Computed values

Within r²SCAN, Sc substituting for Nb in TaNbC (P3m1) (1 in 9) is found to have an electronic density of states near the Fermi level (within about 0.4 eV) of 0.355 states/eV per atom.